Calculated properties

Q: What does r2SCAN+U+rVV10 give for Ni3(Se2O7)(SeO4)2 [Cmcm]?
A: The cell volume per atom is 12.5 Å³/atom.

Task: estimate the HSE06 hybrid DFT result for Ba₂HgWO₆ [#87].
Answer: calculated minimum vertical gap between the valence and conduction bands 3.75 eV and calculated Eg^SOC 3.27 eV

Measurements on Ti10O19 (phase not stated) find a cohesive energy of 6.5508 eV per atom (0 K).
Task: estimate the r2SCAN meta-GGA result for Ti₁₀O₁₉ [#2].
Answer: D_calc 4.30 g/cm^3, E_hull (compound itself excluded from the hull) 3 meV atom⁻¹, cohesive energy of the solid 6.78 eV per atom and D(EF) 0.16 per eV per atom

Task: estimate the HSE06 hybrid DFT result for LiCr₂N₃ [#164].
Answer: calculated Eg 0.00 eV

Q: What does HSE06 hybrid DFT give for RbBaCaH₃S [#129]?
A: The calculated Eg is 3.77 eV.

Task: estimate the r2SCAN+rVV10 result for RbLa₄InSb₂Te₂ [#166].
Answer: shear elastic modulus 20 GPa and elastic modulus 51 GPa

Q: What does r2SCAN+rVV10 give for the (21̄1̄3) surface plane of Pt₃Te₈ [#148]?
A: The surface energy σ is 0.53 J/m^2.

Q: What does r2SCAN+U give for the (111) surface plane of AlWO₄ [#14]?
A: The surface energy σ is 1.37 J/m^2.

Task: estimate the r2SCAN+rVV10 result for CsMgHfF₇ [#63].
Answer: cell volume per atom 14.8 Å³/atom

Task: estimate the r2SCAN meta-GGA result for Y₂ZnSe₄ [#186].
Answer: compression modulus 59 GPa

Task: estimate the r2SCAN meta-GGA result for AgPO3 [P21/c].
Answer: formation energy from the elements -1.69 eV per atom

Q: What does r2SCAN+U give for neodymium iron garnet (Nd₃Fe₅O₁₂) (remark: 4f moments left out)?
A: The net spin moment is 0.25 μ_B/atom.

Q: What does r2SCAN meta-GGA give for the (211) surface plane of orthorhombic-I hafnia [#61]?
A: The surface energy σ is 1.37 J/m^2.

Task: estimate the r2SCAN+U result for Li₂NiHfO₄ [#91].
Answer: compression modulus 128 GPa

Q: What does HSE06 hybrid DFT give for CaAl₂SiN₄ [#4]?
A: The calculated minimum vertical gap between the valence and conduction bands is 4.14 eV.

Q: What does a search for hops corrected in HSE06 (with a learned potential, which alone relaxed some or all structures) give for disodium tungstate [#227] (ion: H, by: interstitial, directions: 1)?
A: The HSE06 migration barrier of interstitial H along the lowest-energy path is 0.21 eV.

Q: What does r2SCAN+rVV10 give for the (0001) surface of CaH2 [P-3m1]?
A: The E_vac − E_VBM is 4.87 eV.

Task: estimate the r2SCAN meta-GGA result for Be₄Ga₈Sn₄As₁₆H [#3].
Answer: net spin moment 0.00 μ_B/atom

Q: What does HSE06 hybrid DFT give for Al₃VO₆ [#3]?
A: The calculated minimum vertical gap between the valence and conduction bands is 2.83 eV.

Task: estimate the r2SCAN meta-GGA result for Sc₂NCl [#194].
Answer: compression modulus 103 GPa

Task: estimate the r2SCAN+rVV10 result for La₂BiTaO₇ [#63].
Answer: cell volume per atom 14.9 Å³/atom

Q: What does r2SCAN meta-GGA give for a neutral vacancy on the Cd sublattice in Li₂Mg₁₁Cd₄Ge₂Te₁₈ [#21] (at the Cd-rich extreme)?
A: The energy of formation is 1.52 eV.

Task: estimate the r2SCAN meta-GGA result for the (100) surface plane of Ti₅Si₄ [#92].
Answer: surface energy σ 2.17 J/m^2

Q: What does r2SCAN meta-GGA give for Y8Co4PdSi4H3I7 [Cm]?
A: The cell volume per atom is 25.1 Å³/atom.

Task: estimate the SCAN result for BeThN₂ [#11].
Answer: net spin moment 0.00 μ_B/atom

When RuO2 (Pa-3) is measured, the bulk modulus is 399 GPa (cubic Pa-3).
Task: estimate the r2SCAN meta-GGA result for RuO2 [Pa-3].
Answer: compression modulus 267 GPa

Q: What does r2SCAN meta-GGA give for Ti₅Re₃OsPd [#99]?
A: The D_calc is 12.09 g/cm^3, the E_hull (compound itself excluded from the hull) is 10 meV atom⁻¹, the cohesive energy of the solid is 6.41 eV per atom and the D(EF) is 0.59 per eV per atom.

Task: estimate the r2SCAN+rVV10 result for Ga₂AlF₇ [#63].
Answer: D_calc 4.32 g/cm^3, E_hull (compound itself excluded from the hull) 239 meV atom⁻¹ and cohesive energy of the solid 4.50 eV per atom

Task: estimate the r2SCAN+rVV10 result for Zn₁₅GeTe₁₆ [#217].
Answer: D_calc 5.61 g/cm^3, E_hull (compound itself excluded from the hull) 36 meV atom⁻¹ and cohesive energy of the solid 2.64 eV per atom

Q: What does r2SCAN meta-GGA give for La₂Ti₂Sn₂C [#139]?
A: The net spin moment is 0.28 μ_B/atom.

Q: What does r2SCAN meta-GGA give for ordered Ta₀.₅Nb₂.₅Se₄ [#6]?
A: The compression modulus is 78 GPa.

Task: estimate the HSE06 hybrid DFT result for YMn4Al7Te16 [P-4].
Answer: D_calc 4.57 g/cm^3 and E_hull (compound itself excluded from the hull) 60 meV atom⁻¹